Simulation summary

α-cristobalite SiO2(101) with 4.9 single silanols per nm², band of the rock of CH3 bonded to Si (mixed with the antisymmetric Si-C stretch of CH3 bonded to Si; the 2nd highest in wavenumber of 3 such; 2 modes per cell) at the reacting site before the step O-SiMe3* + AlMe3 → O-AlMe2* + SiMe4 (earlier: SiMe3(NMe2) binds at O-H and loses NMe2 as HNMe2), 1.6 nm² cell by rev-vdW-DF2 (remark: not checked against measurements) → out-of-plane IR intensity per cell 0.3 km/mol